When Li2Ga7 (R3m) is calculated with r2SCAN, the density is 4.91 g/cm³, the energy above competing phases is -27 meV/atom and the cohesive energy is 2.79 eV/atom.
When RbLa2Ti2TaO10 (P4mm) is calculated with an optimally tuned hybrid (PBE-based), the tuned share of exact exchange at short range is 26.3 % and the spread of the Wannier function that it's tuned on is 1.18 Å².
When Ga4SbSe3 (I4/mmm) is calculated with r2SCAN+rVV10, the density is 6.30 g/cm³, the energy above competing phases is 234 meV/atom, the cohesive energy is 3.20 eV/atom and the states at Fermi level is 0.30 per eV per atom.
We ran r2SCAN on Sc3S4 (I4/mmm) and found that its net moment is 0.0 μB/atom.
When beta-Ge3N4 (P6_3/m) is calculated with r2SCAN+rVV10, the volume is 12 Å³/atom.
We ran r2SCAN+D4 on tetradymite-type Bi2TeSe2 and found that its energy of formation is -0.3 eV/atom. Experimentally, Bi2TeSe2 (R-3m) has a formation enthalpy of -128 kJ/mol.
We ran r2SCAN with the gap of HSE06, with independent particles on La2IrO6 (P21/c) and found that its film's extinction coefficient k at 248 nm is 0.25 and its film's refractive index n at 248 nm is 1.78.
We ran r2SCAN on a LaInO(201) slab (P4/nmm) and found that its surface energy is 0.6 J/m2.